First-principles data

According to HISS, Au$_{5}$Al (Pmmn) has a volume of 17.0 Å³ per atom.
At the PET-OMat-S (machine-learned potential) level, RuIrCo (P3m1) (at 8 GPa) shows a volume of 12.8 Å³ per atom.
According to OFR2, BaMgCu$_{2}$P$_{2}$ (P-3m1) has a volume of 18.3 Å³ per atom.
According to r2SCAN meta-GGA, In$_{2}$Ga$_{3}$As$_{2}$Bi$_{3}$ (Imm2) has a volume of 30.5 Å³ per atom.
According to MS1, InB$_{3}$N$_{4}$ (Cm) has a volume of 10.4 Å³ per atom.
According to HISS, La$_{3}$Pt$_{2}$N$_{3}$P$_{2}$ (I4/mmm) has a volume of 16.9 Å³ per atom.
At the DFT (PBEsol) level, Y$_{4}$CoPtPd (P2/m) shows a volume of 22.0 Å³ per atom.
At the PET-OMat-S+D3(BJ) (machine-learned potential) level, Ag$_{2}$B$_{2}$S$_{3}$Se (C2) (ordering with C2 symmetry, 54% of pairs unlike) shows a volume of 16.3 Å³ per atom.
At the DFT-LDA level, K3SeO4F (I4/mcm) shows a volume of 15.6 Å³ per atom.
At the DFT (PBEsol) level, SrCaPd$_{2}$O$_{6}$ (Amm2) shows a volume of 11.6 Å³ per atom.
At the vdW-DF level, P$_{4}$Se$_{3}$ (R-3m) shows a volume of 23.4 Å³ per atom.
At the PET-OMat-S (machine-learned potential) level, V$_{3}$RhPt$_{4}$ (Amm2) (at 16 GPa) shows a volume of 13.5 Å³ per atom.
At the r2SCAN+D3(BJ) level, C$_{7}$H$_{5}$As (Pc) shows a volume of 12.3 Å³ per atom.
According to r2SCAN+SOC, MgPdPtGe$_{2}$ (I-4m2) has a volume of 17.9 Å³ per atom.
At the PET-OMat-S+D3(BJ) (machine-learned potential) level, Hg$_{3}$Zn$_{3}$S$_{4}$Se$_{2}$ (P3m1) (uniaxial [11-20] strain of +1.5%) shows a volume of 23.8 Å³ per atom.
At the r2SCAN meta-GGA level, CuZr (Cm) (uniaxial [001] strain of -3%) shows a volume of 17.3 Å³ per atom.